Calculated properties

Within LDA on r2SCAN geometries, the CTB on (112) in cubic V (vanadium) in Im-3m, cubic (with in-plane displacement from the ideal configuration, normal strain ε⊥ = +3%, including work against constant σ⊥) (remark: not checked against measurements) is found to have a planar fault energy of 257 mJ/m².
Within DFT-r2SCAN, F on N's site next to F on N's site in wurtzite GaN in P63mc (charge +2) is found to have a Bader charge on a single Ga atom at 3.3 Å from the defect centre of 1.09 e, a Bader charge on a single N atom at 3.5 Å from the defect centre of -1.59 e, a Bader charge on a single Ga atom at 3.8 Å from the defect centre of 1.65 e, a Bader charge on a single N atom at 4.2 Å from the defect centre of -1.60 e, a Bader charge on a single N atom at 4.3 Å from the defect centre of -1.60 e and a Bader charge on a single N atom at 4.9 Å from the defect centre of -1.60 e.
C2H5(a) → C2H4(a) + H(a) on the Rh(211) facet was studied in RPBE//rev-vdW-DF2 (remark: not checked against measurements), where its reaction energy for separately adsorbed reactants and products equals -0.29 eV.
the aqueous half-reaction [SnF2(OH)2(H2O)2] + 2 H⁺ + 2 e⁻ ⇌ [SnF2(H2O)] + 3 H2O was studied in LC-ωPBE-D3(BJ)/SMD//B3LYP-D4 with no outer waters (remark: the same calculation in ωB97M-V/SMD missed its lab check; the method's mean absolute error on like measurements is 0.44 V), where its standard half-cell reduction potential versus SHE equals 0.32 V.
subsurface interstitial H under the Pt(111) surface (2.1 H atoms/nm², most stable site 2.15 to 4.3 Å deep) was studied in rev-vdW-DF2 (remark: this method missed its lab check on pure metals), where its H solution energy relative to half a gas-phase H2 molecule (negative if exothermic) equals 0.63 eV and its relative energy vs. surface H equals 1.13 eV.
Within LC-ωPBE-D3(BJ)/SMD//B3LYP-D4, Si–C bond cleavage in the SiC or SiCO cluster model Si(CH2SiH3)2F-CH2SiH3 by HF2⁻ in aqueous solution (reactants plus 3 explicit H2O, etchant conc. 1 M, direct non-adduct route) (remark: this method missed its lab check) is found to have a ΔG of the reactant complex vs. separated reactants (25 °C) of 28.7 kJ mol⁻¹, a Gibbs energy of the transition state relative to the separated reactants (Si-F forms, Si-C breaks and H transfer, 25 °C) of 164.6 kJ/mol and a ΔGPC relative to isolated reactants (T = 25 °C) of -53.5 kJ mol⁻¹.
Within PBEsol on HSE06 geometries, the vacancy–nitrogen complex (Vac(In)–N(O)) in monoclinic InGaZnO4 (IGZO) in P2/m, monoclinic (row-ordered Ga/Zn, charge state 0, S = 1, at the In site coordinated by 6 O (average 2.19 Å) and the O site coordinated by 1 Ga and 3 In (average 2.15 Å), approximately C1 symmetry) is found to have a spin population summed over all Ga atoms of 0.01 electrons, a spin population summed over all In atoms of 0.10 electrons, a spin population summed over all N atoms of 0.79 electrons, a spin population summed over all O atoms of 1.03 electrons and a spin population summed over all Zn atoms of 0.07 electrons.
the P21/c monoclinic phase of Hf0.25Zr0.75O2 with Ce dopants occupying 3.12% of cation sites (stress-free, Zr24Hf7CeO64 SQS supercell, one configuration) was studied in r2SCAN+rVV10 (remark: not checked against measurements), where its ΔE relative to the polar Pca2_1 phase equals -29.8 meV per formula unit.
Within optB88-vdW//r2SCAN+rVV10, the reaction Hf(NEtMe)4 → HfC12H32N4(H)* (in which the surface's O-H bond parts, with what it took from the surface in brackets; Hf(NEtMe)4 = tetrakis(ethylmethylamido)hafnium) at a full inhibitor layer of trimethoxy(propyl)silane (bound by Si(nPr)(OMe)3 + H* → SiC5H13O2* + CH4O; 2.5 per nm²) on amorphous HfO2 with 6.7 OH/nm² (surface cell area 1.19 nm²) (remark: not checked against measurements; an unconfirmed saddle; one patch of a glass that a learned potential made) is found to have a ΔE‡ relative to the separated reactants of 0.99 eV, an Ea from the adsorbed state of 2.04 eV and a ΔETS, inhibited minus uninhibited surface, each at its best site of 2.72 eV.
Within LAK on r2SCAN geometries, a Ga atom (bonded to 4 O; 3.74 Å from the defect) at interstitial H (charge +1; as a hydroxyl; nearest metals In at 2.5 Å, In at 2.7 Å, In at 2.7 Å, In at 2.9 Å and In at 3.2 Å) in amorphous In-Ga-O with In:Ga = 3:1 (remark: such values missed their lab check; a learned potential made the glass) is found to have a quadrupole interaction constant C_Q of the ⁷¹Ga nucleus of 16.3 MHz.
An O atom (bonded to 1 In and 2 Ga at 1.83 to 2.16 Å) in amorphous In-Ga-Zn oxide (In:Ga:Zn = 2:2:1) (defect-free, quenched sample 6) was studied in r2SCAN with semicore states (remark: such values missed their lab check; a learned potential made the glass), where its ¹⁷O C_Q equals 3.72 MHz.
a Si dangling bond (backed by one Ge, one O and one Si) with added H near the interface of HfO2/SiO2 on Si0.75Ge0.25(001) strained to Si (0.6 Å into the Si0.75Ge0.25 from interface 1, the upper (001) face of Si0.75Ge0.25 against SiO2) was studied in HISS (remark: one site in one model; a lower structure may be missing; the same calculation in HSE06 missed its lab check), where its E_bind of H (isolated-atom reference, positive = stable against loss of the atom), same charge 0 with and without the atom equals 3.59 eV, its energy cost of removing the bound H as a free atom with the Fermi energy at the valence band edge Ev of Si0.75Ge0.25 equals 3.25 eV, its binding energy relative to an isolated H atom with the Fermi level at midgap of Si0.75Ge0.25 (positive = bound) equals 3.59 eV and its hydrogen binding energy referenced to the isolated atom in the n-type limit (Fermi energy at the CBM of Si0.75Ge0.25, positive if favorable) equals 3.59 eV.